Computed values

At the DD-PBE0 on HSE06 geometries level, a Hf_Mg center in rock-salt magnesia (charge 0, spin 1, about C2h symmetry, nucleus: Mg with 6 O at 2.07 to 2.11 Å, 3.05 Å from the atom with the most spin, mean of 2 alike) (remark: the sign means little, as η is near 1) shows a CQ(²⁵Mg) of -2.40 MHz.